Calculated properties

When tetragonal PdGaRhO6 (P42nm) is calculated with r2SCAN, the compression modulus is 230 GPa.

We ran r2SCAN on orthorhombic PdCu3Al2 (Fddd) (remark: metallic, and in good metals electrons carry most of the heat) and found that its K/G is 3.99, its P-wave velocity VP is 5.26 km s⁻¹, its vt is 2.28 km s⁻¹, its average speed of sound is 2.57 km s⁻¹, its characteristic Debye temperature Θ is 327 K and its minimum lattice contribution to the thermal conductivity is 0.99 W/(m·K).

When tetragonal ScPt5As (P4/mmm) is calculated with r2SCAN (remark: metallic, and in good metals electrons carry most of the heat), the K/G is 2.75, the P-wave velocity VP is 4.38 km s⁻¹, the vt is 2.17 km s⁻¹, the average speed of sound is 2.43 km s⁻¹, the characteristic Debye temperature Θ is 286 K and the minimum lattice contribution to the thermal conductivity is 0.76 W/(m·K).

We ran r2SCAN+rVV10 on orthorhombic Cs2NaGdP2 (Ibam) and found that its electron effective mass along c is 0.31 m₀, its electron effective mass along a is 0.60 m₀ and its b-axis electron effective mass is 1.1 m₀.

We ran r2SCAN+rVV10 on triclinic C15H15N3OS (P-1) and found that its magnitude of CQ(S) is 36.1 MHz and its highest zero-field quadrupole resonance frequency of the S nuclei is 19.3 MHz.

When fergusonite LuTaO4 (C2/c) is calculated with r2SCAN, the band gap pressure coefficient is -4.0 meV/GPa, the theoretical band-gap deformation potential dE_g/d ln V is 0.69 eV, the theoretical volume deformation potential of the minimum direct band gap is 1.46 eV and the hydrostatic bulk modulus is 172 GPa.

When tetragonal SrLaMnO4 (I4mm) is calculated with r2SCAN+U, the compression modulus is 147 GPa.

When ScCu2In (P63/mmc) is calculated with r2SCAN, the ħω_p (intraband, unscreened) is 4.27 eV, the minimum Drude plasma frequency over polarization directions is 3.66 eV, the lowest-energy plasmon is 12.76 eV, the αs (opaque sample) is 45 %, the T_vis of a 10 nm film is 30 % and the width of the photon-energy range with hyperbolic dispersion is 0.00 eV.

When hexagonal LaPuH2I4 (P-6m2) is calculated with r2SCAN+rVV10, the opposite-spin valence band edge below the VBM is 1.28 eV and the opposite-spin conduction band edge above the CBM is 1.49 eV.

When triclinic CsHIF7 (P-1) is calculated with r2SCAN, the 11 component of the elastic stiffness tensor in Voigt notation is 18.4 GPa, the 12 component of the elastic stiffness tensor in Voigt notation is 9.3 GPa, the 13 component of the elastic stiffness tensor in Voigt notation is 11.6 GPa, the 22 component of the elastic stiffness tensor in Voigt notation is 24.8 GPa, the 23 component of the elastic stiffness tensor in Voigt notation is 8.5 GPa and the 33 component of the elastic stiffness tensor in Voigt notation is 24.6 GPa.

We ran r2SCAN on BiRhS (P213) and found that its n(Bi 6s) per atom summed over filled states is 1.8, its mean energy of the filled bismuth 6s states measured from the valence band edge is -10.81 eV, its n(Bi 6p) per atom summed over filled states is 2.8, its mean energy of the filled bismuth 6p states measured from the valence band edge is -3.16 eV, its n(Rh 4d) per atom summed over filled states is 8.2 and its mean energy of the filled rhodium 4d states measured from the valence band edge is -2.37 eV.

When triclinic C15H9BrClN2O3Re (P-1) is calculated with r2SCAN+rVV10, the average Bader volume per N atom is 11.9 Å^3, the average Bader volume per H atom is 6.3 Å^3, the average Bader volume per Re atom is 14.0 Å^3, the average Bader volume per C atom is 10.6 Å^3, the average Bader volume per O atom is 19.3 Å^3 and the average Bader volume per Br atom is 39.3 Å^3.

When tetragonal Hf5Rh4Pd (P4/mmm) is calculated with r2SCAN, the CIELAB lightness L* is 73, the CIE a* is 17, the CIELAB b* is 24 and the CIELAB chroma is 29.

We ran r2SCAN on NdMo6Se8 (R-3) and found that its average Nd Bader charge is 1.92 e, its average Mo Bader charge is 0.82 e and its average Se Bader charge is -0.86 e.

When Cd2MnSbO6 (C2/m) is calculated with r2SCAN+U, the energy separation to the next valence band of the same spin is 0.20 eV.

When monoclinic Nb4Mo2Sn3C3 (C2/c) is calculated with r2SCAN, the Vzz(Mo) is -3.01 ×10²¹ V/m², the Mo-site field-gradient asymmetry parameter is 0.15, the magnitude of CQ(Mo) is 1.60 MHz and the highest zero-field quadrupole resonance frequency of the Mo nuclei is 0.478 MHz.

We ran r2SCAN on tetragonal BaMg4Sn3 (P4/mmm) and found that its total DOS at the Fermi energy calculated with SOC is 0.10 per eV per atom.

When C8H7NO6 (P21/m) is calculated with r2SCAN+rVV10, the average C Bader charge is 0.79 e, the average H Bader charge is 0.36 e, the average O Bader charge is -1.24 e and the average N Bader charge is -1.37 e.

When tetragonal Ag2BeSnS4 (I-42m) is calculated with r2SCAN shifted to the HSE06 gap, the ordinary refractive index at 589 nm is 2.59 and the refractive index nc at 589 nm is 2.80.

When C13H14O2 (P21) is calculated with r2SCAN+rVV10, the n(C 2p) per atom summed over filled states is 2.8, the mean energy of the filled carbon 2p states measured from the valence band edge is -4.66 eV, the n(H 1s) per atom summed over filled states is 0.7, the mean energy of the filled hydrogen 1s states measured from the valence band edge is -4.81 eV, the n(O 2p) per atom summed over filled states is 4.4 and the mean energy of the filled oxygen 2p states measured from the valence band edge is -4.08 eV.

We ran r2SCAN on orthorhombic EuCuScSeS2 (Cmcm) and found that its average Bader volume per Eu atom is 19.8 Å^3, its average Bader volume per Cu atom is 12.7 Å^3, its average Bader volume per Sc atom is 10.5 Å^3, its average Bader volume per Se atom is 27.4 Å^3 and its average Bader volume per S atom is 27.2 Å^3.

When NiSnTeO6 (P-31c) is calculated with r2SCAN+U, the density of states effective mass for electrons is 0.30 m₀, the effective density of states in the conduction band at 300 K is 4.1e+18 cm^-3, the E(next same-spin CB) − E(lowest CB) is 1.60 eV, the hole effective mass mh* is 3.3 m₀, the valence-band density-of-states effective mass is 6.9 m₀ and the effective density of states in the valence band at 300 K is 4.5e+20 cm^-3.

When triclinic BaAg2GaF8 (P-1) is calculated with r2SCAN, the n(Ag 4d) per atom summed over filled states is 9.6, the mean energy of the filled silver 4d states measured from the valence band edge is -1.84 eV, the n(Ba 5p) per atom summed over filled states is 5.9, the mean energy of the filled barium 5p states measured from the valence band edge is -10.59 eV, the n(Ga 4s) per atom summed over filled states is 0.4 and the mean energy of the filled gallium 4s states measured from the valence band edge is -6.86 eV.

We ran r2SCAN on monoclinic CeAc2UO8 (P2/m) and found that its E above hull is 39 meV per atom, its crystal binding energy relative to isolated atoms is 6.87 eV per atom, its density ρ is 8.86 g/cm3 and its formation enthalpy with spin-orbit coupling is -3.622 eV per atom.